First-principles data

Formula & Symmetry & Case & measured & Method & Remark & Result \\
\hline
K2CuScCl6 & R3 & - & - & rev-vdW-DF2 & - & V/N 25.8 A^3/atom \\
GaAs, doped with 10^16.6 cm⁻³ Be, grown at 720 °C with anion share 0.4 and 10^−1 bar of hydrogen, annealed at 550 °C & - & - & - & VASP (PBEsol with hybrid band edges) & - & decimal logarithm of the hole number density per cubic centimetre 16.59; common logarithm of the compensating charge per cubic centimetre 12.63; dopant supersaturation -1.21 eV \\
Cs2LiSbCl6 & Fm-3m & - & - & r2SCAN+rVV10 & - & density 3.57 g cm⁻³; energy relative to competing phases -3 meV/atom; E_coh 3.25 eV atom⁻¹ \\
AcBO3 & Pm-3m & - & - & DFT-r2SCAN & - & total magnetic moment per atom 0.00 μB per atom \\
HgAsO3 & P-31m & - & - & r2SCAN+rVV10 & - & V/N 15.6 A^3/atom \\
LuNiSn & Pnma & - & - & DFT-r2SCAN & - & density 10.16 g cm⁻³; energy relative to competing phases -47 meV/atom; E_coh 4.74 eV atom⁻¹; total DOS at the Fermi energy 0.45 per eV per atom \\
Na2GeS3 & Cmc21 & - & - & r2SCAN+rVV10 & - & enthalpy of formation -0.97 eV atom⁻¹ \\
ThRh & Cmcm & - & formation enthalpy -232.6 kJ/mol, or -1.205 eV/atom (orthorhombic, 298 K) & DFT-r2SCAN & - & enthalpy of formation -1.00 eV atom⁻¹ \\
InAs–GaAs alloy (47% GaAs) with carbon doping of 10^16.1 cm⁻³, grown at 500 °C (anion share 0.6, hydrogen pressure 10^−1 bar) and post-annealed at 400 °C & - & - & - & VASP (PBEsol with hybrid band edges) & - & decimal logarithm of the hole number density per cubic centimetre 7.303; acceptor ionisation energy 0.0179 eV; common logarithm of the compensating charge per cubic centimetre 15.75; dopant supersaturation 1.51 eV \\
BeWO4 & I-4 & - & - & rev-vdW-DF2 & - & calculated VBM–CBM gap 4.73 eV \\
Ag2ZnCl4 & Fddd & - & - & r2SCAN+D4 & - & enthalpy of formation -0.96 eV atom⁻¹ \\
H in Cu with 2 ppm Ca at 130 °C & - & - & - & PBE with harmonic transition-state theory and trapping & - & log₁₀ of the apparent diffusion constant in m²·s⁻¹ -10.81; log₁₀[Φ/(mol m⁻¹ s⁻¹ Pa^(−1/2))] -16.84 \\
Nd2TeS2 & P-3m1 & P atom occupying a S lattice site & - & r2SCAN+rVV10, against HSE06's band edges & 4f levels left out & deepest defect level measured from the nearest band edge 0.76 eV; donor level below the CBM 1.61 eV; dopant acceptor ionization energy EA − EV 0.76 eV \\
GaSbO4 & Cmmm & - & GaSbO4 (tetragonal, P42/mnm): density 6.57 g/cm³ & r2SCAN+rVV10 & - & density 6.62 g cm⁻³; E_coh 4.74 eV atom⁻¹ \\
Ag3NbS4 & Pmn2_1 & - & - & DFT-r2SCAN & - & calculated smallest direct gap 1.68 eV \\
silicon dimer functionalized with H2N– (left) and –NH2 (right) at a strain of −1% & - & - & - & DFT-PBE & - & steric and strain contribution to the energy 0.11 eV per dimer \\